Calculated properties

Crystal & Symmetry & Case & Method & Remark & Result \\
\hline
aqueous cleavage of the Al-O bond of [AlF2(H2O)3-OH2]⁺ by water & - & solvent exchange reaction in pure water, 3 more waters included explicitly & ωB97M-V/C-PCM//B3LYP-D4 & this method missed its lab check & free energy of the pre-reaction complex with respect to the isolated reactants at 25 °C -0.5 kJ/mol; ΔG‡ (Al–O cleavage, 25 °C, vs. separated reactants) 29.0 kJ/mol; product-complex free energy at 25 °C, referenced to the free reactants -8.0 kJ/mol \\
amorphous Al2O3 on β-Ga2O3(-201) & - & Ga atom (bonded to 4 O at 1.77 to 2.08 Å; 5.0 Å from the defect's centre; 0.2 Å into the β-Ga2O3 from the interface) at an O vacancy with added H (charge +3; 4.6 Å into the β-Ga2O3 from the interface) in a stack & hybrid DFT (HSE06) & one small model of the interface; the glass has partly ordered; includes a wider rearrangement of the stack; atoms move off their sites; the passivant doesn't stay bonded at the defect & IAO atomic charge of gallium in the electronic ground state 1.16 e \\
polar o-HfO2 with 6.25% of the cations replaced by Sc and 1.56% of the O sites left vacant as compensation & - & (001) film, -1% epitaxial strain, one Hf30Sc2O63 SQS supercell & DFT (r2SCAN) & not checked against measurements & mean static k value at fixed strain 20.6; ε_⊥ (static, normal to the film plane, fixed strain) 21.8; one third of the trace of the optical dielectric tensor 4.68; static dielectric constant along the long a axis at fixed strain 18.3; static dielectric constant along b at fixed strain 21.6; κ along the polar axis c (static, fixed strain) 21.8 \\
gaseous CF3C(O)OCO & - & - & ωB97M-V//ωB97X-D3(BJ) & not checked against measurements & adiabatic ionization potential (cation consists of loosely bound fragments) 7.30 eV \\
the gas-phase dissociative ionization e⁻ + AlH(NMe2)2 → AlH(NMe2)⁺ + NMe2 + 2 e⁻ & - & - & r²SCAN-D4//ωB97X-D3(BJ) & not checked against measurements & thermodynamic threshold (T = 0 K) 10.41 eV \\
amorphous 5:1:6 indium-gallium-zinc oxide & - & O atom (bonded to 3 In and 1 Ga; 3.44 Å from the defect) at interstitial H (charge +1; as a hydroxyl; nearest metals Zn at 2.2 Å, Zn at 2.3 Å, Zn at 2.4 Å, In at 2.8 Å and In at 2.9 Å) & DFT (r2SCAN) & such values missed their lab check; a learned potential made the glass & ¹⁷O QCC (C_Q) 3.54 MHz; η_Q 0.74 \\
Mo(110), with half a layer of O in threefold hollows (2×1) & - & Mo atom (bonded to 6 F) of intact adsorbed MoF6, coverage 0.89 per nm² & RPBE ΔSCF on r²SCAN+rVV10 geometries & not checked against measurements; partly dissociated, with a bond stretched by over 18%; at best metastable, as a reacted form is lower; a bond of the surface opens; about the mean of a spin-split line; less sure for a transition metal in a compound & ΔBE(Mo 3d5/2) vs. Mo bonded to 6 F in gas-phase MoF6, after adding the work function Φ of the adsorbate-free surface -8.49 eV \\
Ru(0001)/a-HfO2/Ru(0001) & - & O atom (bonded to 3 Hf at 2.15 to 2.20 Å and 1 Ru at 2.17 Å; 2.2 Å into the amorphous HfO2 from the electrode's outer plane) in a stack & r²SCAN ΔSCF & atoms' shifts narrowly missed their lab check; one small model of the interface; the stack has a lower, rebuilt form; the shift's zero is unsure by a few tenths of an eV & O 1s binding energy shift relative to the average in amorphous HfO2 at 3 to 5.5 Å from the metal -0.04 eV \\
Si & Fd-3m & interstitial Na at the intrinsic stacking fault on (111), charge +1, relative to its lowest site in the bulk & r²SCAN (VASP) & not checked against measurements & segregation energy at a site with 6 silicon neighbours, 1.6 Å from the fault centre -0.730 eV; segregation energy at a site with 4 silicon neighbours, 4.3 Å from the fault centre -0.012 eV; segregation energy at a site with 4 silicon neighbours, 5.1 Å from the fault centre -0.008 eV; segregation energy at a site with 4 silicon neighbours, 10.6 Å from the fault centre 0.001 eV \\
CHC(O)O/Ru(10-15) & - & - & rev-vdW-DF2 & - & net adsorbate charge (Bader partitioning of the electron density) -1.20 e; work-function difference between the surface with and without the adsorbate, one adsorbate per 1.35 nm² 0.11 eV; highest unscaled harmonic adsorbate frequency ω_max 2817 cm^-1 \\
rearranged OH-terminated amorphous Ta2O5 after adsorption of 3.1 HF/nm² & - & surface area of 1.27 nm² per cell & r²SCAN+rVV10 & one patch of a glass that a learned potential made & avg. Bader partial charge, added H on 1 O 0.63 e; ⟨d(H–O)⟩ for added H bonded to 1 O 0.973 Å \\
4H-SiC & P63mc & Mn on Si's site, 4H polytype, quasi-cubic (k) Si site, charge -2, 5 unpaired electrons, no free-carrier scattering, 1e20 defects/cm³, averaged over directions & HSE06 (partly with r²SCAN force constants) + T-matrix and Boltzmann transport & the same calculation in r2SCAN missed its lab check on dopants that give free carriers; the defect's scattering is probably a little low; leaves out scattering by the defect's spin or reorientation & lattice contribution to the thermal conductivity at 200 K 388 W m⁻¹ K⁻¹; lattice contribution to the thermal conductivity at 400 K 157 W m⁻¹ K⁻¹; lattice contribution to the thermal conductivity at 600 K 105 W m⁻¹ K⁻¹ \\